First-principles data

Be1 Cd1 O2 (space group P-4m2) by GGA-PBEsol (remark: doubtful) -> ε(0) 12.2
Al4 In1 N5 (space group I-4m2) by GGA-PBEsol -> ε(0) 9.5
AgZnPO4 (silver zinc phosphate) (space group I-4), +1.6% biaxial strain in the (001) plane by PBEsol+U -> ε(0) 7.2
CsRbAl2S4 (space group C2), -1% uniaxial strain along [010] by r²SCAN -> ε(0) 7.6
Cd2Si2P3As (space group C2) by r²SCAN -> ε(0) 12.5
Be2 Hg1 S4 Zn1 (space group P-42m), +1% biaxial strain in the (001) plane, other dimensions held by r²SCAN -> ε(0) 10.4
Ba1 Cu2 Hf1 S4 (space group I222), on the lattice of BaCu2HfSe4 by r²SCAN -> ε(0) 12.2
Ac4 As1 Br2 H4 P1 (space group C2/m) by GGA-PBEsol (remark: doubtful) -> ε(0) 15.8
Au1 O2 Rh1 (space group R-3m) by GGA-PBEsol (remark: doubtful) -> ε(0) 17.1
Cd3 Mg1 Se1 Te3 (space group Pmm2) by r²SCAN -> ε(0) 9.7
Mg1 Pb2 S1 Se2 (space group Cmc2_1) by GGA-PBEsol (remark: doubtful) -> ε(0) 53.4
Ba4 Br1 I1 P2 (space group P2/m) by r²SCAN+D4 -> ε(0) 12.8
Li3 Na1 S4 Ti1 (space group P-43m) by GGA-PBEsol -> ε(0) 6.3
Cs2Ca2PAs (space group P4mm) by GGA-PBEsol -> ε(0) 12.7
H4NF (space group P-43m) by GGA-PBEsol -> ε(0) 8.2
CuGaC4P4 (space group P-43m) by r²SCAN+D3(BJ)-ATM -> ε(0) 4.1
Al4 As4 Ga1 Sb1 (space group I-4m2) by GGA-PBEsol (remark: doubtful) -> ε(0) 12.9
BaGe2O5 (barium digermanate) (space group C2/c) by GGA-PBEsol -> ε(0) 28.3
Ba2 Br1 C1 I1 N2 (space group Cm) by GGA-PBEsol -> ε(0) 9.5
K2NiF4-type Ca2SiO4 (space group I4/mmm), +0.8% uniaxial strain along [110] by r²SCAN -> ε(0) 15.3
Hf3SiO8 (space group I-42m) by GGA-PBEsol -> ε(0) 21.1
LiAlTe2 (lithium aluminum telluride) (space group P-3m1) by GGA-PBEsol -> ε(0) 20.8
Hg1 Na2 Te2 (space group I4/mmm) by N12 (remark: doubtful) -> ε(0) 8.7
Ga2 S1 Se2 Te1 Zn1 (space group P1) by r²SCAN -> ε(0) 10.1
Ga1 H4 Rb1 (space group F-43m) by GAM -> ε(0) 6.0
Cd1 Mg1 S5 Zn3 (space group R3m), -2% uniaxial strain along [1-100] by GGA-PBEsol -> ε(0) 8.7
Y2In2Se3S3 (space group P1) by GGA-PBEsol -> ε(0) 20.4
Ca2 H4 Pt1 (space group I4/mmm) by r²SCAN (remark: doubtful) -> ε(0) 22.2
BeO (space group P42/mnm), +4.5% uniaxial strain along [100] by r²SCAN+D3(BJ) -> ε(0) 7.0; vs experiment: unstrained BeO (P63mc): static permittivity = 6.9
Cd1 Mg7 O8 (space group P3m1) by GGA-PBEsol -> ε(0) 6.6
Rb2Pt (space group Fm-3m) by GGA-PBEsol -> ε(0) 8.5
AgZnAsO4 (space group I-4) by r²SCAN -> ε(0) 7.7